DFT results

Formula; Symmetry; Case; Method; Remark; DOS near EF (about ±0.4 eV) [states/eV per atom]
InTe; No. 225; Sb_In, 6.25% Sb doping; r²SCAN; doubtful: the k-mesh, or the interpolation on it, may be too coarse; 0.434
Zr5Si3; P-31m; Ge substituting for Si, 1 in 18; HSEsol; -; 0.355